{"formula": "KTl2CaCl5", "sg": "Cmc21", "xc": "r²SCAN+rVV10", "mean Bader basin volume (K) [Å³]": 21.0, "mean Bader basin volume (Tl) [Å³]": 32.3, "mean Bader basin volume (Ca) [Å³]": 13.3, "mean Bader basin volume (Cl) [Å³]": 33.9}
{"formula": "Pt₃Zn₂Al", "sg": "P-3m1, #164", "xc": "r²SCAN", "mean Bader basin volume (Pt) [Å³]": 20.2, "mean Bader basin volume (Zn) [Å³]": 10.0, "mean Bader basin volume (Al) [Å³]": 4.9}
{"formula": "InCr₃Se₃", "sg": "P6₃/m, #176", "xc": "r²SCAN", "mean Bader basin volume (In) [Å³]": 27.9, "mean Bader basin volume (Cr) [Å³]": 13.2, "mean Bader basin volume (Se) [Å³]": 29.4}
{"formula": "AgRh2F11", "sg": "I4/mcm", "xc": "r²SCAN", "mean Bader basin volume (Ag) [Å³]": 17.6, "mean Bader basin volume (Rh) [Å³]": 9.8, "mean Bader basin volume (F) [Å³]": 13.8}
{"formula": "YbGa₄", "sg": "C2/m, #12", "xc": "r²SCAN", "mean Bader basin volume (Yb) [Å³]": 17.9, "mean Bader basin volume (Ga) [Å³]": 19.7}
{"formula": "Sc₃Co₂RuSn₃", "sg": "P-62m, #189", "xc": "r²SCAN", "mean Bader basin volume (Sc) [Å³]": 11.3, "mean Bader basin volume (Co) [Å³]": 19.7, "mean Bader basin volume (Ru) [Å³]": 20.3, "mean Bader basin volume (Sn) [Å³]": 22.9}
{"formula": "Pb₂OF₂", "sg": "P4₂/nmc, #137", "xc": "r²SCAN", "mean Bader basin volume (Pb) [Å³]": 24.9, "mean Bader basin volume (O) [Å³]": 14.4, "mean Bader basin volume (F) [Å³]": 15.8}
{"formula": "RhAuSn₄", "sg": "Pbam, #55", "xc": "r²SCAN", "mean Bader basin volume (Rh) [Å³]": 21.4, "mean Bader basin volume (Au) [Å³]": 24.2, "mean Bader basin volume (Sn) [Å³]": 22.1}
{"formula": "Hf₂ON₂", "sg": "P1, #1", "xc": "r²SCAN", "mean Bader basin volume (Hf) [Å³]": 10.7, "mean Bader basin volume (O) [Å³]": 12.9, "mean Bader basin volume (N) [Å³]": 14.5}
{"formula": "YIr₂AlB", "sg": "Cmcm, #63", "xc": "r²SCAN", "mean Bader basin volume (Y) [Å³]": 14.7, "mean Bader basin volume (Ir) [Å³]": 25.5, "mean Bader basin volume (Al) [Å³]": 5.7, "mean Bader basin volume (B) [Å³]": 9.7}
{"formula": "Ca2MgGa3", "sg": "Cm", "xc": "r²SCAN", "mean Bader basin volume (Ca) [Å³]": 15.2, "mean Bader basin volume (Mg) [Å³]": 9.3, "mean Bader basin volume (Ga) [Å³]": 31.8}
{"formula": "C₁₆H₁₆N₂", "sg": "P2₁/c, #14", "xc": "r²SCAN+rVV10", "mean Bader basin volume (C) [Å³]": 10.8, "mean Bader basin volume (H) [Å³]": 6.7, "mean Bader basin volume (N) [Å³]": 14.6}